DFT results

Formula	Symmetry	System	Theory	Result
Ga4Al3Sb4As3	Imm2	-	HSE	formation energy per atom -0.33 eV per atom
AgPd3Au2Sn8	Pm	-	HSE	near-Fermi-level density of states (DOS, window half-width ≈ 0.4 eV) 0.313 states/eV per atom
BaYCu2Ga2	P-3m1	+2.4% uniaxial strain along [1-100]	GGA-PBEsol	cell volume per atom 22.2 Å³/atom
IrZn2Ge	P63/mmc	-	r²SCAN	a-axis length 4.159 Å; length of lattice vector c 8.258 Å; density 10.62 g/cc; ⟨dNN⟩ 2.522 Å